Crystal; Space group; Functional; Remark; net magnetic moment μ [μB per atom]
BaNi2P2; I4/mmm, No. 139; r²SCAN; -; 0.00
Cs3NiCoO5; P21/m, No. 11; r²SCAN; the magnetic order is undecided; 0.10